DFT results

rev-vdW-DF2 run on the reaction CF2C(O)O* → CFC(O)O* + F* on Ir(111) (remark: not checked against measurements) finished: energy of reaction with all species adsorbed separately = -0.05 eV
HSE06-D3(BJ)//r2SCAN+rVV10 run on Ge(001) 2×1 surface with the first layer replaced by Si, without co-adsorbates, reaction H* + H* → H2(g) (recombinative desorption) at neighbouring atoms of two dimers in one row (Si-H and Si-H), in-plane supercell area 2.56 nm² (remark: not checked against measurements; a bare dimer is flat rather than buckled in some state; a state with two lone dangling bonds may have a lower, spin-polarized form) finished: overall reaction energy, products separated = 1.85 eV, E_rxn, adsorbed final state, no desorption = 2.03 eV
RPBE//rev-vdW-DF2 run on the reaction Al(N(CH3)2)Cl* → Al(N(CH3)2)* + Cl* on Al/Ir-terminated IrAl(110) (remark: this method puts whole depositions too far uphill) finished: energy of reaction with all species adsorbed separately = 0.49 eV
rev-vdW-DF2//r2SCAN+rVV10 run on a-Si3N4 slab terminated by NH2 (4.3 nm⁻²) and NH (4.3 nm⁻²), reaction N-H* + MoCl5 → N-MoCl4* + HCl at a full inhibitor layer of 1,2,4-triazole (bound by triazole + NH2* → C2H2N3* + NH3; 3.4 per nm²), less one molecule per cell,, in-plane cell area 1.16 nm² (remark: not checked against measurements; its edge-sharing tetrahedra may be unusually reactive; one patch of a glass that a learned potential made; the slab has a lower form) finished: final-state energy with products adsorbed, relative to reactants at infinite separation = -0.28 eV, energy of the separated products relative to the separated reactants = -0.07 eV